{"formula": "anhydrite-type NaO4Cl", "case": "(001) slab, t_film = 3.6 Å", "xc": "PW91", "electron affinity [eV]": 1.5}
{"formula": "HfTiCo2Sb2", "sg": "R3m", "xc": "MACE-MPA-0 (machine-learned potential)", "K_0 [GPa]": 152}
{"formula": "CaGaGeH", "sg": "P3m1", "case": "(11-20) surface, 10.4 Å film", "xc": "DFT-r2SCAN", "electron affinity [eV]": 3.6}
{"formula": "ordered SnS1.5Se0.5", "sg": "P2_1/m", "case": "freestanding sheet, 1-layer-thick film", "xc": "HSE06@PBE", "E_vac − E_VBM [eV]": 6.8}
{"formula": "ordered Sc0.75Al0.25N", "sg": "Pm-3m", "xc": "DFT-r2SCAN", "formation energy from the elements [eV/atom]": -1.9}
{"formula": "LiMg3Ag4", "sg": "Im-3m", "xc": "DFT-PBEsol", "theoretical band gap [eV]": 0.0}
{"formula": "TiWAl4", "sg": "Amm2", "case": "(010) slab, t_film = 3.8 Å", "xc": "SevenNet-l3i5 (machine-learned potential)", "γ_surf [J m⁻²]": 1.8}
{"formula": "Sb2TeSe", "sg": "P3m1", "case": "neutral Se vacancy (site 3 of 3), 36-atom cell, from the pure elements", "xc": "MACE-MPA-0+D3(BJ) (machine-learned potential)", "formation energy [eV]": 1.8}
{"formula": "Li2Fe2PAs", "sg": "P4mm", "xc": "DFT-PBE", "near-Fermi-level density of states (DOS, window half-width ≈ 0.4 eV) [states/eV per atom]": 0.550}
{"formula": "ordered Si0.5Sn0.5", "sg": "Ama2", "case": "(100) slab, H-capped slab of thickness 8.4 Å", "xc": "WC", "E_vac − E_VBM [eV]": 4.5}
{"formula": "FeB-type TiSi", "sg": "Pnma", "case": "(100) surface, 6.5 Å film", "xc": "DFT-r2SCAN", "electron affinity [eV]": 2.9}
{"formula": "FeCoNi2", "sg": "Pmmm", "xc": "DFT-PBE", "near-Fermi-level density of states (DOS, window half-width ≈ 0.2 eV) [states/eV per atom]": 0.888, "average band velocity magnitude at E_F [10⁵ m/s]": 2.850, "spin polarization near the Fermi level [%]": -63.75, "largest atomic spin magnetic moment [Bohr magnetons]": 2.542}
{"formula": "Na4SeSO8", "sg": "F222", "xc": "DFT-PBE", "formation energy from the elements [eV/atom]": -1.6}
{"formula": "GeCrTe3", "sg": "R-3", "case": "freestanding sheet, 2 monolayers", "xc": "DFT (LDA)", "largest atomic spin magnetic moment [Bohr magnetons]": 3.265}
{"formula": "TiGeSi", "sg": "C2/c", "xc": "DFT-PBE", "near-Fermi-level density of states (DOS, window half-width ≈ 0.2 eV) [states/eV per atom]": 0.370}
{"formula": "LaCu2InO4", "sg": "C2/m", "xc": "DFT-PBE", "theoretical band gap [eV]": 1.1}
{"formula": "Si2GeSn", "sg": "P3m1", "case": "In substituting for Si (next to 1 Ge and 3 Sn), 25% In", "xc": "DFT-r2SCAN", "cell parameter a [Å]": 4.062, "lattice constant c [Å]": 7.137, "average of the 4 shortest interatomic distances from the doping site [Å]": 2.761, "atomic volume change ΔΩ/Ω_0 [%]": 5.324}
{"formula": "BaSr2O3", "sg": "P-3m1", "xc": "HSE06@PBE", "theoretical minimum direct band gap [eV]": 4.286}
{"formula": "TaMoSe4", "case": "sheet", "xc": "DFT-PBEsol", "electron work function [eV]": 5.5}
{"formula": "PbSn3O4", "sg": "Amm2", "xc": "DFT (LDA)", "atomic volume [A^3/atom]": 18}
{"formula": "Li3N", "sg": "P6/mmm", "xc": "DFT-PBEsol", "cell parameter a [Å]": 3.609, "lattice constant c [Å]": 3.849, "density ρ [g/cc]": 1.332, "mean NN distance [Å]": 2.004, "minimum interatomic distance [Å]": 1.925, "observed": "a = 3.658 Å (hexagonal), density = 1.27 g/cm³"}
{"formula": "B2AsSb", "sg": "R3m", "xc": "DFT-PBEsol", "cell parameter a [Å]": 3.546, "lattice constant c [Å]": 17.41, "density ρ [g/cc]": 5.738, "mean NN distance [Å]": 2.116, "minimum interatomic distance [Å]": 2.055}
{"formula": "LuGa3", "sg": "Pm-3m", "case": "(111) surface, 9.6 Å film", "xc": "PET-MAD-S 1.6 (machine-learned potential)", "γ_surf [J m⁻²]": 1.1}
{"formula": "ReO3-type AlF3", "case": "neutral Li(i) defect, 32-atom supercell, F-rich conditions", "xc": "revPBE", "remark": "doubtful: it includes the strain energy of another functional's geometry", "formation energy [eV]": 2.7}